DFT results

In1 Sr1 in R-3m, initial space group R-3m / PET-OMAD-S (machine-learned potential) / bulk elastic modulus: 27 GPa
HfTi3Si2C6 in P3m1 / MACE-MPA-0 (machine-learned potential) / bulk elastic modulus: 149 GPa
C3 Cr2 Mo2 in C2/m, in the unit cell of Ti2Cr2C3 / OFR2 / density of states within about 0.2 eV of the Fermi energy: 0.678 states/eV per atom
As3 B6 P1 Sb2 in P3m1 / DFT-PBEsol / G_Hill: 109.6 GPa / isotropic Young's modulus in the Voigt–Reuss–Hill (VRH) scheme: 256.2 GPa / elastic constant C11: 282.4 GPa / elastic constant C12: 55.99 GPa / elastic constant C13: 41.89 GPa
RuN4 in P-1 / DFT-r2SCAN (remark: doubtful: the average over energy may be far from the value at the Fermi level itself, and can even change the other way) / density of states within about 0.2 eV of the Fermi energy: 0.262 states/eV per atom
SnSe2 in R-3m / r2SCAN+D3(BJ) / density: 5.731 g/cm³ / average nearest-neighbour interatomic distance: 2.711 Å / cell parameter a: 3.824 Å / ⟨dNN⟩ (Sn site, 6-fold coordination): 2.711 Å [lab value: SnSe2 (trigonal, P-3m1): density 6.01 g/cm³]
WRuCu in I4mm, +1% biaxial strain in the (110) plane / MACE-MPA-0 (machine-learned potential) / volume: 13.9 Å^3/atom
8H-zinc sulphide in P63mc / DFT-PBEsol / directionally averaged hole effective mass (harmonic mean): 0.388 m_0 [lab value: ZnS (phase not stated): hole mass 0.59 m_e]